Within r2SCAN+rVV10, the reaction Sn-O + CH3OH → Sn-OCH3 + H-O of one molecule with one Sn-O bond in vitreous SnO2 (product of attack at the Sn of one SnO6 unit, on a typical 2.11 Å bond whose leaving O was shared by 3 Sn at 104° and 104° to it) (remark: a learned potential made the glass; other bonds change too; the molecule falls apart with no barrier) is found to have a Bader charge of the attacked Sn of 2.55 e, a Bader charge of the leaving O of -1.28 e, a Bader charge of the molecule's O of -1.22 e and a Bader charge of the transferred H of 0.62 e.